DFT results

- AlN(10$\bar{1}$0) with 1 ML NH$_2$ atop surface Al and 1 ML H atop surface N (one per site), band of the Al-N stretch of NH2 bonded to Al and Hf (one mode per cell) at the reacting site after the step N-H* + HfCl4 → N-HfCl3* + HCl, cell area 0.9 nm²: r²SCAN+rVV10 (remark: noisy force constants; the product may have lower forms) Cartesian interatomic force constant along the bond 9.6 eV/Å²